r²SCAN + T-matrix and Boltzmann transport run on diamond cubic Si (space group Fd-3m), substitutional Cl, charge state +1, free-carrier scattering neglected, defect concentration 1 × 10²⁰ cm⁻³ (remark: this method missed its lab check on dopants that give free carriers; rough, as its electronic state depends on the k-points; rough, as an atom is too loosely held to be harmonic; its structure depends on the supercell's size) finished: κL at 200 K = 79.4 W m⁻¹ K⁻¹, κL at 400 K = 47.6 W m⁻¹ K⁻¹, κL at 600 K = 35.0 W m⁻¹ K⁻¹
PBEsol (partly with r²SCAN force constants) + T-matrix and Boltzmann transport run on 3C-SiC, Ca substitutional on Si, defect conc. 1E20/cm3, q = +1, 3 unpaired e⁻, excl. free-carrier scattering (remark: the same calculation in r2SCAN missed its lab check on dopants that give free carriers; the defect's scattering is probably a little low; leaves out scattering by the defect's spin or reorientation; may not be converged in the phonon mesh; from a small supercell, whose images affect the defect strongly) finished: κL at 200 K = 232 W m⁻¹ K⁻¹, κL at 400 K = 144 W m⁻¹ K⁻¹, κL at 600 K = 106 W m⁻¹ K⁻¹
HSE06 (partly with r²SCAN force constants) + T-matrix and Boltzmann transport run on α-Al2O3 (space group R-3c), As substitutional on O, -1 charge state, 1 × 10²⁰ defects per cm³, excluding scattering by free carriers, isotropic average (remark: the same calculation in r2SCAN missed its lab check on dopants that give free carriers; the defect's scattering is probably a little low) finished: κL at 200 K = 36.9 W m⁻¹ K⁻¹, κL at 400 K = 18.6 W m⁻¹ K⁻¹, κL at 600 K = 13.2 W m⁻¹ K⁻¹
HSE06 (partly with r²SCAN force constants) + T-matrix and Boltzmann transport run on zinc-blende GeSi, Cu substitutional on Ge, ordered structure, -1 charge state, defect concentration 1×10²⁰ cm⁻³, electron-phonon scattering neglected (remark: the same calculation in r2SCAN missed its lab check on dopants that give free carriers; rough, as its electronic state depends on the k-points; the real, disordered material conducts heat much less well; the force constants are rough) finished: κL at 200 K = 38.7 W m⁻¹ K⁻¹, κL at 400 K = 25.8 W m⁻¹ K⁻¹, κL at 600 K = 20.6 W m⁻¹ K⁻¹